Simulation summary

We ran PBEsol on monoclinic CaPb4Te2Se3 (Cm, monoclinic) (remark: doubtful) and found that its mean electron effective mass is 0.21 m_e.
When monoclinic HfPt2S3Se3 (Cm, monoclinic) is calculated with r²SCAN+rVV10, the mean electron effective mass is 0.47 m_e.